Simulation summary

## the gas-phase dissociation SiCl2(py) → SiCl2 + pyridine, py: pyridine
r2SCAN-D4//ωB97X-D3(BJ) results
remark: not checked against measurements
bond dissociation energy at 0 K: 1.08 eV

## bare Ru(0001) vs. a-SiO₂ (4.1 OH/nm²), initial uptake of bis(cyclopentadienyl)ruthenium with no inhibitor, p_precursor = 10 Pa
transition-state theory on rev-vdW-DF2//r2SCAN+rVV10 (no better than guessing on published processes) results
remark: this method missed its lab check on sticking probabilities; first steps on ideal surfaces, not a film's selectivity; one patch of a glass that a learned potential made; the slab has a lower form; this approach missed its lab check on selectivity; uptake on Ru(0001) may be too high
log10 of the uptake rate on Ru(0001) over that on SiO2 (150 °C): 18.1
log10 of the uptake rate on Ru(0001) over that on SiO2 (250 °C): 14.6
log10 of the uptake rate on Ru(0001) over that on SiO2 (350 °C): 12.2